When 4H-SiC (P63mc) with Ga on 1.56% of the C sites (7.6×10²⁰ cm⁻³) (periodic array of neutral dopants, site beside 4 Si (hexagonal), at the undoped r2SCAN lattice, site symmetry 3m, no spin-orbit coupling) is calculated with HSE06 on r²SCAN geometries (remark: not checked against measurements; another form is close in energy, and other methods may prefer it), the calculated mean energy of the second-lowest minority-spin Ga p level in the gap (above the valence band edge) is 1.68 eV, the calculated bottom of the second-lowest minority-spin Ga p level in the gap (above the valence band edge) is 1.63 eV, the calculated top of the second-lowest minority-spin Ga p level in the gap (above the valence band edge) is 1.75 eV, the filling of the second-lowest minority-spin Ga p level in the gap is 20 % and the share on Ga of the second-lowest minority-spin Ga p level in the gap is 30 %.